DFT results

r2SCAN run on Np₂Pd₂In (P4/mbm) finished: net magnetic moment μ = 0.00 Bohr magnetons per atom
derived from the RPA on formation and cohesion (on PBEsol's orbitals) run on D022-TiGa₃ finished: energy of formation of the compound per atom of gallium at the RPA level = -0.54 eV